NbSiC2 (P3m1), -1% uniaxial strain along [11-20]
functional: PET-OMAD-S (machine-learned potential)
energy relative to the unstrained cell: 0.958 meV/atom
uniaxial stress, positive in tension: -2.656 GPa